First-principles data

We ran r²SCAN+rVV10 on CuInTa2S4 in P3m1 and found that its mass per unit volume is 7.59 g/cm^3, its energy relative to the most stable decomposition products is 38 meV/atom, its cohesive energy (E_coh) is 5.43 eV/atom and its D(E_F) is 0.21 per eV per atom.

When La16Ni7VO24F16 in P1, No. 1 is calculated with r²SCAN+U, the mass per unit volume is 6.43 g/cm^3 and the energy relative to the most stable decomposition products is 136 meV/atom.